Computed values

YZr3N4 (Pm-3m)
functional: PET-OMAD-S (machine-learned potential)
formation energy per atom: -1.94 eV per atom

Ba2PBr (R-3m)
functional: r2SCAN
average volume per atom: 37.6 A^3/atom

La₂Cu₂GeAl (P6̄m2), on the lattice of La2Cu2GeSn
functional: HSEsol
density of electronic states g(E) within roughly 0.2 eV on either side of the Fermi level: 0.620 states/eV per atom

Ta₂Ti₂CN₃ (Pm)
functional: r2SCAN
average volume per atom: 10.5 A^3/atom

NbWS4 (P2/m)
functional: HSE06+D3(BJ)
calculated bandgap: 0.00 eV

Sr2HgI4 (R-3m), on the lattice of Ca2HgI4
functional: rVV10
softest optical mode frequency at q = 0 (negative if unstable): 23.00 1/cm

Pb₃ZnSeTe₃ (Pm)
functional: WC
remark: doubtful: it includes the strain energy of another functional's geometry
formation energy per atom: -0.28 eV per atom

LaInF₆ (Fm3̄m), -1% biaxial strain in the (001) plane
functional: PBEsol
static k value: 6.6

KAu (Fm-3m)
functional: vdW-DF-cx
calculated bandgap: 2.18 eV

Ba₂MgSb₂ (Cmc2₁), on the lattice of Ba2MgBi2
functional: r2SCAN
mean nearest-neighbour (NN) spacing: 3.173 Å
average distance from the Sb site to its first coordination shell: 3.379 Å

Pb3S2Se (I4/mmm), at 1 GPa
functional: HSE06
calculated bandgap: 0.74 eV

Zr₆C₅ (C2/m)
functional: MACE-MPA-0 (machine-learned potential)
softest optical mode frequency at q = 0 (negative if unstable): 170.9 1/cm

Mg₇Se₆Te (R3m)
functional: LDA
calculated direct gap E_g,dir: 1.157 eV

KLiBeTe₂ (P3m1)
functional: PBEsol
K_0: 28 GPa

CdZn₃O₄ (R3m), -1.6% biaxial strain in the (11-20) plane
functional: HSE06
softest optical mode frequency at q = 0 (negative if unstable): 43.86 1/cm

YCrF6 (R-3)
functional: r2SCAN
softest optical mode frequency at q = 0 (negative if unstable): -29.48 1/cm